compound	symmetry	case	theory	remark	result
(010) V3Cu surface	Cmmm	3.9 Å film	r²SCAN+D3(BJ)	-	N(E) within ~0.2 eV of E_F 1.147 states/eV per atom
In2AlP3	Cm	-	HSE	-	calculated min. direct gap 2.154 eV
Ti5Co2	C2/c	-	BEEF-vdW	doubtful: the average over energy may be far from the value at the Fermi level itself, and can even change the other way	N(E) within ~0.4 eV of E_F 1.114 states/eV per atom
TaTi2Sn2Se10	C2/m	-	r²SCAN+D3(BJ)	-	mean spacing of neighbouring layers 6.087 Å
(010) double perovskite La2NiRuO6 surface	-	8.5 Å film	HISS	-	maximum local spin moment 1.757 μB
NiAs-type AlAs	P63/mmc	Zr substituting for Al, 1 in 18	OFR2	doubtful	N(E) within ~0.4 eV of E_F 0.161 states/eV per atom
CsRbNa4Ag6P4	P2/m	-	GGA-PBEsol	-	directional harmonic mean hole mass ⟨1/m_h*⟩⁻¹ 0.213 mₑ; mixing energy relative to RbNa2Ag3P2 and CsNa2Ag3P2 in the R-3m structure 0.663 meV atom⁻¹
(001) HfVO4 surface	P2_1/c	4.9 Å film	GGA-PBEsol	-	surface energy per unit area 1.1 J m-2
Al2NP	P3m1	Se dopant on a P site (Se(P)) (site 2 of 2), 1 in 8	N12	doubtful	net μ_spin per cell 0.122 μB; maximum local spin moment 0.006 μB
SnGeSb4Te8	Pm	two-dimensional structure, 1 layer	HSE06+D3(BJ)	-	calculated min. direct gap 0.564 eV
LaBCO (Ba2LaCu3O7)	P4mm	Br dopant on an O site (Br(O)) (site 3 of 4), 1 in 28	optB88-vdW	-	N(E) within ~0.4 eV of E_F 0.376 states/eV per atom
Ag3In2Sn2	C2/m	-	PET-MAD-S 1.6 (machine-learned potential)	-	lowest zone-center optical phonon frequency (negative if imaginary) 43.06 cm^-1
Hg2Zn3S4Se	I-4m2	-	r²SCAN+D3(BJ)-ATM+SOC	-	average electron effective mass 0.11 mₑ
BaPbI	R-3m	-	r²SCAN	doubtful: it includes the strain energy of another functional's geometry	ΔH_f -1.4 eV atom⁻¹
Ti3VSi2Ge2	Pmmm	neutral Ti vacancy (site 3 of 3), 32-atom cell	HSE	-	N(E) within ~0.4 eV of E_F 0.417 states/eV per atom
(010) La4RuIr surface	Cmmm	14.2 Å film	GGA-PBEsol	-	surface energy per unit area 0.8 J m-2
(010) Ni5Si surface	Pmmn	10.9 Å film	r²SCAN+rVV10	-	surface energy per unit area 2.8 J m-2
(100) BaCoSi2 surface	Pmmn	7.7 Å film	GGA-PBEsol	-	N(E) within ~0.2 eV of E_F 0.882 states/eV per atom
MgGa2SnO6	P-3m1	neutral Mg-on-Ga antisite defect (Mg(Ga)), 40-atom cell, from the pure elements	GGA-PBEsol	-	formation energy 0.2 eV
AlB2-type scandium diboride	P6/mmm	Lu dopant on a Sc site (Lu(Sc)), 1 in 18	r²SCAN	-	unit cell dimension a 3.148 Å; c lattice constant 3.536 Å; average distance from the dopant site to its 12 nearest neighbors 2.554 Å; change in cell volume per atom 0.606 %
Sr₃ZnPtO₆	R-3c, No. 167	boron-on-zinc substitution, 1 in every 4 substituted	r²SCAN+rVV10	-	ΔE_sub 1.2 eV
TiBi4	C2/c	-	r²SCAN	-	shortest interatomic contact 2.918 Å
LiNaPb2Br4Cl2	P1	-	PET-OMat-S+D3(BJ) (machine-learned potential)	-	volume 29 Å³/atom
(110) ZrRuRhGa surface	F-43m	4.4 Å film	r²SCAN	-	N(E) within ~0.2 eV of E_F 0.601 states/eV per atom